Simulation summary

We ran PET-OMat-S (machine-learned potential) on SnSiGe$_{2}$ in P3m1 (at p = 6 GPa) and found that its V/N is 23.6 Å³/atom.